DFT results

film of monoclinic V₂O₅ (001) on cubic C (110)
functional: r2SCAN+rVV10
work of separation: 1.07 J/m²
interface dipole: 1.92 eV

Ia-3d Y3Al5O12(110) on F-43m GaSb(110)
functional: r2SCAN+rVV10
work of separation: 0.76 J/m²
interface dipole: -0.64 eV

film of hexagonal Nb₃Te₄ (101̄0) on cubic Cu₂O (110)
functional: r2SCAN+rVV10
remark: this method failed a lab check: work of separation
work of separation: 1.48 J/m²

I41md TaP(001) on P63/mmc AuSn(10-11)
functional: r2SCAN+rVV10
remark: the work of separation and contact potential missed their lab checks
work of separation: 1.62 J/m²
contact potential: 0.03 eV

P3121 BeF2(10-10) on Pnma BaSi2O5(100)
functional: r2SCAN+rVV10
work of separation: 0.63 J/m²
interface dipole: 2.51 eV

Ti (0001) in contact with α-cristobalite-type SiO₂ (101)
functional: r2SCAN+rVV10
remark: this method failed its lab check
work of separation: 1.71 J/m²
work of adhesion (at most twice the metal's surface energy): 1.71 J/m²
contact angle: 109 degrees

Ni (001) in contact with LiTaO₃ (112̄0)
functional: r2SCAN+rVV10
remark: this method failed a lab check: a work of adhesion's change between two substrates
work of separation: 1.65 J/m²
work of adhesion (at most twice the metal's surface energy): 1.65 J/m²
contact angle: 116 degrees

Al (111) in contact with Mo₂C (101)
functional: r2SCAN+rVV10
remark: this method failed its lab check
work of separation: 3.27 J/m²
work of adhesion (at most twice the metal's surface energy): 2.06 J/m²
contact angle: 0 degrees

Pa-3 FeS2(100) on P-4m2 AlInP2(001) [zincblende (100)]
functional: r2SCAN+rVV10
work of separation: 1.55 J/m²
interface dipole: -0.01 eV

film of cubic Cu₃NbS₄ (110) on orthorhombic YCrO₃ (001)
functional: r2SCAN+rVV10
work of separation: 1.15 J/m²
interface dipole: 2.19 eV

film of SiO₂ (100) [I4̄2d] on tetragonal Ba₄As₂O (001)
functional: r2SCAN+rVV10
work of separation: 0.87 J/m²
interface dipole: 1.70 eV

Sc (0001) in contact with TiC (110)
functional: r2SCAN+rVV10
work of separation: 4.25 J/m²
work of adhesion (at most twice the metal's surface energy): 3.00 J/m²
contact angle: 0 degrees